Simulation summary

compound & symmetry & system & functional & average distance from each atom to its closest neighbor [Å] & ⟨d⟩ from the Ru site to its 13 NNs [Å] \\
\hline
cubic RuGe & P2$_1$3, No. 198 & lattice fixed to that of CoGe & DFT (PBE) & 2.395 & 2.652 \\